Computed values

Compound  Symmetry  Case  Method  Interatomic distance from Si to each of its 3 nearest Te among the neighbours of Si and of its original site [angstrom]  Longitudinal force constant between Si and each of the 3 nearest Te atoms neighboring it or its starting site [eV/Å²]  Interatomic distance from Si to each of its 3 nearest Zn among the neighbours of Si and of its original site [angstrom]  Longitudinal force constant between Si and each of the 3 nearest Zn atoms neighboring it or its starting site [eV/Å²]  Interatomic distance between Si and the 4th nearest of the tellurium atoms neighboring it or its starting position [angstrom]  Si–Te bond-stretching force constant (4th closest Te atom among the neighbours of Si and of its original site) [eV/Å²]
ZnTe  F-43m, no. 216  silicon incorporated on the zinc sublattice (SiZn), neutral, Si relaxed off the site, like an interstitial beside a vacancy  HSE06 hybrid DFT  2.67  3.9  3.12  0.8  4.27  0.1